Calculations on rhombohedral BaSrTeSe (R3m, #160) with r2SCAN+rVV10 yield a bulk modulus of 38 GPa.

Calculations on monoclinic K2PbSnBr2Cl4 (P2_1/c, #14) with r2SCAN+rVV10 yield a bulk modulus of 21 GPa.

Calculations on tetragonal HgBeSe2 (I-42d, #122) with r2SCAN+rVV10 yield a bulk modulus of 66 GPa.

With r²SCAN, we obtain for Zr3Ta2Ga3C (P63/mcm) a bulk modulus of 159 GPa.

Calculations on Ca7Mn8Si17O48 (P1) with r2SCAN+U yield a bulk modulus of 84 GPa.

Calculations on tetragonal CaMnF4 (P4/mmm, #123) with r2SCAN+U yield a bulk modulus of 101 GPa.

With r²SCAN, we obtain for hexagonal CaSiTeO6 (P-6c2, #188) a bulk modulus of 130 GPa.

Calculations on rhombohedral MgGaAsS (R3m, #160) with r2SCAN+rVV10 yield a bulk modulus of 66 GPa.

Calculations on monoclinic CdPtO2(OH)2 (C2/m, #12) with r2SCAN+rVV10 yield a bulk modulus of 118 GPa.

With r²SCAN, we obtain for orthorhombic Sc3C2 (Fddd, #70) a bulk modulus of 105 GPa.

Calculations on monoclinic BiAsS3 (P2_1/c, #14) with r2SCAN+D4 yield a bulk modulus of 22 GPa.

Calculations on monoclinic BaZr4N6 (P2_1/m, #11) with r²SCAN yield a bulk modulus of 137 GPa.

Calculations on rhombohedral CaSn2Sb2 (R-3m, #166) with r2SCAN+rVV10 yield a bulk modulus of 43 GPa.

With r2SCAN+rVV10, we obtain for monoclinic CsInS2 (C2, #5) a bulk modulus of 27 GPa.

With r2SCAN+U, we obtain for triclinic ZnFe2(SeO4)4 (P-1, #2) a bulk modulus of 28 GPa.

With r²SCAN, we obtain for orthorhombic LiAgSiS3 (C222_1, #20) a bulk modulus of 50 GPa.